Calculated properties

C3Ge4Si6Ta (R3m, no. 160) / SOGGA / density of states within about 0.4 eV of the Fermi level 0.239 states/eV per atom
C16H22S8 (P-1, no. 2) / r2SCAN+D3(BJ) / formation energy -0.05 eV per atom
Na2ZnSnSe4 (I-42m) / HSE06 hybrid DFT / lattice constant a 7.704 Å / lattice constant c 6.595 Å / density 4.633 g/cm³ / mean distance to the nearest neighbour 2.709 Å / shortest distance from Sn to its first shell of neighbours 2.535 Å / longest distance from Sn to its first shell of neighbours 2.535 Å
As4GaIn7Sb4 (Pm, no. 6) / PET-OMat-S (machine-learned potential) / volume 32.2 Å³ per atom
Cl5HSi2 (P21/c, no. 14) / vdW-DF2 / mean electron effective mass 4.47 electron masses
CaGe2ScZn2 (P-3m1, no. 164), at the lattice parameters of CaScCu2Ge2 / r2SCAN-L / density of states within about 0.2 eV of the Fermi level 0.356 states/eV per atom
Co2Ni5Pd5 (C2/m, no. 12) / SevenNet-0 (machine-learned potential) / volume 13.0 Å³ per atom
HfN4W3 (C2/m, no. 12) / vdW-DF-cx / calculated band gap 0.00 eV
CrO8SiY2 (I-4, no. 82), at the lattice parameters of Y2SiMoO8 / RS-DDH / calculated band gap 2.47 eV
CuNb4Te8 (F-43m, no. 216) / PET-OMat-S (machine-learned potential) / formation energy -0.37 eV per atom
C4H4GaI3N2 (P-1, no. 2), (010) plane strained biaxially by -3.6%, remaining dimensions unchanged / HSE06+D3(BJ) (remark: doubtful) / mean electron effective mass 4.11 electron masses
Al7As6GaN2 (Pm, no. 6) / r2SCAN meta-GGA / mean distance from the N site to its 4 nearest neighbours 2.085 Å
CuMg2S4Sc (Amm2, no. 38) / HSE06 hybrid DFT / volume 22.1 Å³ per atom
BaSrHf2O6 (P4/mmm) / DFT-LDA (remark: doubtful: it includes the strain energy of another functional's geometry) / formation energy -3.69 eV per atom
BaCaTaNbO6 (F-43m), +2% uniaxial strain along [001] / HSE06 hybrid DFT / volume 13.3 Å³ per atom
Re5Ni (P4/mmm) / DFT (PBEsol) / volume 13.9 Å³ per atom
Al3AuSc2 (P3m1, no. 156) / PET-MAD-S 1.6 (machine-learned potential) / lowest optical phonon at the zone centre (negative if imaginary) 96.74 cm⁻¹
Sr4Hf3O10 (I4/mmm), +1% biaxial strain in the (110) plane / DFT (PBEsol) / calculated smallest direct gap 3.864 eV
Pb3Se3SnTe (Amm2, no. 38), (001) plane strained biaxially by -2% / r2SCAN meta-GGA / reflectance at 589 nm 57.52 % / refractive index at 589 nm 5.886 / extinction coefficient at 589 nm 2.829 / refractive index at 193 nm 0.915 / extinction coefficient at 193 nm 1.411
Ba2Pd2S3Se (C2, no. 5) / r2SCAN meta-GGA / formation energy -1.43 eV per atom
HgMg2S4Zn (I-42m, no. 121) / SCAN+rVV10 / hole mass (harmonic mean over directions) 0.485 m_e
BeZn5S5Se (P3m1) / PET-OMAD-S (machine-learned potential) / bulk modulus 76 GPa
HgS5SeZn5 (P3m1, no. 156) / M11 / calculated band gap 6.66 eV
AgAu5Sb (P4/mmm, no. 123), (100) plane strained biaxially by -1.5% / HSE06 hybrid DFT / density of states within about 0.2 eV of the Fermi level 0.320 states/eV per atom